* Ba2 F24 P1 V3 (R3m): DFT-HSE06 total magnetic moment per atom 0.00 μB/atom
* O6 Sc2 Si1 Sr1 (C2/c): DFT-r2SCAN average volume per atom 12.9 Å³/atom
* Mn2 O6 S1 (R3m): r²SCAN+U (remark: the magnetic order is undecided) total magnetic moment per atom 0.89 μB/atom
* Mn1 Ru2 Se5 (Cmc21): DFT-r2SCAN ρ_calc 7.43 g/cc, E_compound − E_competing phases 56 meV/atom, E_coh 4.13 eV/atom
* (100)-oriented Lu1 Ni4 Sn2 surface (I4/mcm), ISPIN = 1: DFT-r2SCAN surface energy σ 1.36 J/m^2
* YMnZr2N4 (R3m): DFT-r2SCAN total magnetic moment per atom 0.00 μB/atom
* Co2 Si1 Ti1 (Fm-3m): DFT-r2SCAN theoretical electronic band gap 0.00 eV
* (010)-oriented C1 N1 O1 Rb1 surface (Pbcm): r²SCAN+rVV10 surface energy σ 0.31 J/m^2
* C1 Fe1 Mo1 (Pna21): DFT-r2SCAN highest magnetic moment on any atom 2.43 μ_B, saturation magnetic polarisation Js 0.00 T, absolute DOS spin polarization at EF 0.00 %, ferromagnetic stabilization energy relative to the lowest competing magnetic order -11.2 meV per magnetic atom
* Mn3 Ti1 V1 Zr1 (P63mc): DFT-PBEsol average volume per atom 13.5 Å³/atom
* O6 Ti1 Y3 (Pm): r²SCAN+U (remark: the magnetic order is undecided) total magnetic moment per atom 0.03 μB/atom
* FeAsTe (P21/c): DFT-PBEsol incompressibility 130 GPa
* Ga2 O5 Ta1 (Pnnm): DFT-r2SCAN average volume per atom 13.1 Å³/atom
* Ag2 Ga1 Ir1 (Amm2): DFT-r2SCAN average volume per atom 16.1 Å³/atom
* Co2 Hf1 Si2 (I4/mmm), ISPIN = 1: DFT-r2SCAN ΔHf -0.69 eV/atom
* Ag1 Ni1 P1 S4 (Pnma): r²SCAN+rVV10 average volume per atom 19.3 Å³/atom